compound  symmetry  theory  remark  result
AuSn<sub>2</sub>As  No. 166  DFT (r2SCAN)  -  width of hyperbolic range 0.00 eV; mean interband ε2 from 800 to 2500 nm 70
anti-ThCr2Si2-type Dy<sub>2</sub>BiO<sub>2</sub>  -  DFT (r2SCAN)  -  colour CIELAB (L*) 70; colour CIELAB (a*) 23; colour CIELAB (b*) 43; colour CIELAB (C*) 49
BaSi<sub>2</sub>  No. 191  DFT (r2SCAN)  -  field gradient Vzz (Ba) -3.86 ×10²¹ V/m²; field gradient's asymmetry (Ba) 0.00; quadrupole coupling size (Ba) 22.0 MHz; highest NQR line (Ba) 11.0 MHz; field gradient Vzz (Si) -3.40 ×10²¹ V/m²; field gradient's asymmetry (Si) 0.00
Ba<sub>3</sub>RhAu  No. 11  DFT (r2SCAN)  -  states at Fermi level with spin-orbit coupling 0.80 per eV per atom
MnIn2TeO8  Cmmm  r²SCAN+U  -  electron density of states mass 5.4 m_e; effective density of conduction states at 300 K 3.1e+20 per cm³; distance to the next conduction band of its spin 0.61 eV; hole mass 3.1 m_e; hole density of states mass 2.8 m_e; effective density of valence states at 300 K 1.2e+20 per cm³
Ca10AlTi8NbSi10O50  P-1  DFT (r2SCAN)  -  volume 12 Å³/atom
InGa2NpCl6  R3  r²SCAN+rVV10  -  mean electron mass 28.00 m_e
V2Pd9In  P4/mmm  DFT (r2SCAN)  -  mean Bader charge (V) 1.29 e; mean Bader charge (Pd) -0.38 e; mean Bader charge (In) 0.82 e
C<sub>9</sub>H<sub>6</sub>N<sub>2</sub>OS<sub>2</sub>  No. 2  r²SCAN+rVV10  -  mean Bader charge (C) 0.27 e; mean Bader charge (H) 0.16 e; mean Bader charge (O) -1.21 e; mean Bader charge (N) -1.30 e; mean Bader charge (S) 0.23 e
MnSnO<sub>3</sub>  No. 167  r²SCAN+U  -  sizes of spin moments (with spin-orbit coupling, Mn) 4.10 μB
Ho<sub>2</sub>Co<sub>3</sub>Ge<sub>5</sub>  No. 15  DFT (r2SCAN)  -  states at the Fermi level 0.41 per eV per atom
CaPtBi  No. 186  DFT (r2SCAN)  -  plasma frequency 4.02 eV; rms Fermi velocity 4.63 ×10⁵ m/s; resistivity times mean free path 15.6 ×10⁻¹⁶ Ω m²; lowest plasma frequency 3.75 eV; highest plasma frequency 4.51 eV; resistivity times mean free path along best axis 12.9 ×10⁻¹⁶ Ω m²
YBiCr<sub>2</sub>O<sub>6</sub>  No. 146  r²SCAN+U  -  energy above hull 49 meV/atom; density 7.19 g/cm³; formation energy with spin-orbit coupling -2.452 eV/atom
Y<sub>4</sub>N<sub>3</sub>  No. 139  DFT (r2SCAN)  metallic, and in good metals electrons carry most of the heat  electronic thermal conductivity by Wiedemann Franz at 300 K 22 W/(m K); bulk over shear modulus 1.36; longitudinal sound speed 6.83 km/s; transverse sound speed 4.16 km/s; mean sound speed 4.59 km/s; Debye temperature 532 K; minimum lattice thermal conductivity 1.3 W/(m K)
Rb<sub>2</sub>LaScS<sub>4</sub>  No. 10  r²SCAN+rVV10  -  electrons per atom (filled shells, S 3p) 5.0; band centre from the valence band top (filled shells, S 3p) -1.39 eV
KMg<sub>4</sub>Sb<sub>3</sub>  No. 123  r²SCAN+rVV10  -  nearest neighbours (Mg–Sb) 2.81 Å; nearest neighbours (K–Sb) 3.92 Å
SrCaAgBi  No. 216  r²SCAN+rVV10  -  gap slope with pressure -43.0 meV/GPa; calculated gap slope with log volume 1.67 eV; calculated least direct gap slope with log volume -0.25 eV; hydrostatic bulk modulus 39.0 GPa
YRhPdSi<sub>2</sub>  No. 119  DFT (r2SCAN)  -  field gradient Vzz (Y) -0.55 ×10²¹ V/m²; field gradient's asymmetry (Y) 0.00; field gradient Vzz (Rh) -2.18 ×10²¹ V/m²; field gradient's asymmetry (Rh) 0.00; field gradient Vzz (Pd) 1.59 ×10²¹ V/m²; field gradient's asymmetry (Pd) 0.00
Fr<sub>2</sub>VI<sub>6</sub>  No. 166  hybrid DFT (HSE06)  -  sizes of the largest moments within atomic spheres (V) 1.31 μB
Ag<sub>3</sub>Au<sub>2</sub>Bi<sub>2</sub>  No. 12  DFT (r2SCAN)  -  electrons per atom (filled shells, Ag 4d) 9.9; band centre from the Fermi level (filled shells, Ag 4d) -4.78 eV; electrons per atom (filled shells, Au 5d) 9.7; band centre from the Fermi level (filled shells, Au 5d) -4.60 eV; electrons per atom (filled shells, Bi 6s) 1.9; band centre from the Fermi level (filled shells, Bi 6s) -11.05 eV
Ag<sub>3</sub>Au<sub>4</sub>Ga<sub>4</sub>  No. 2  DFT (r2SCAN)  -  reflectance (450 nm) 71 %; reflectance (550 nm) 72 %; reflectance (633 nm) 74 %; reflectance (650 nm) 75 %
EuZn<sub>2</sub>Ge<sub>2</sub>  No. 139  DFT (r2SCAN)  -  permittivity at 633 nm (ε1) 6.4; permittivity at 633 nm (ε2) 23
NbIrSe4  Pmn21  r²SCAN+rVV10  -  shear modulus 22.8 GPa; Young's modulus 58.6 GPa; Poisson ratio 0.28; density 7.61 g/cm³; hydrostatic bulk modulus 35.2 GPa; universal anisotropy index 7.7
Sr<sub>2</sub>Ag<sub>3</sub>Zn<sub>5</sub>  No. 72  DFT (r2SCAN)  -  states at the Fermi level 0.43 per eV per atom
Sr<sub>8</sub>SnBi<sub>5</sub>  No. 82  r²SCAN+rVV10  -  log moment slope with log volume 1.39; hydrostatic bulk modulus 31.0 GPa
La<sub>2</sub>Ir<sub>4</sub>AuSn<sub>3</sub>  No. 115  DFT (r2SCAN)  -  states at Fermi level with spin-orbit coupling 0.55 per eV per atom
TiCr2Ni9  P4/mmm  DFT (r2SCAN)  -  bulk modulus 201 GPa
Ga<sub>2</sub>BiP  No. 122  r²SCAN+rVV10  -  bulk over shear modulus 1.62; longitudinal sound speed 4.28 km/s; transverse sound speed 2.49 km/s; mean sound speed 2.76 km/s; Debye temperature 281 K; minimum lattice thermal conductivity 0.60 W/(m K)
SrNi2Ga2  Fddd  DFT (r2SCAN)  -  mean Bader charge (Sr) 1.40 e; mean Bader charge (Ni) -0.57 e; mean Bader charge (Ga) -0.14 e
Pt<sub>2</sub>VS<sub>6</sub>  No. 2  r²SCAN+rVV10 shifted to the HSE06 gap  -  refractive index at 589 nm (nearly perpendicular to the bc plane) 3.31; refractive index at 589 nm (at 33° from b) 4.14; refractive index at 589 nm (at 23° from c) 4.42
Ti<sub>2</sub>Pd<sub>2</sub>Cu<sub>2</sub>InAl  No. 115  DFT (r2SCAN)  -  bulk modulus 152 GPa
Ca<sub>3</sub>Au<sub>4</sub>In  No. 166  DFT (r2SCAN)  -  mean Bader charge (Ca) 1.41 e; mean Bader charge (Au) -1.14 e; mean Bader charge (In) 0.33 e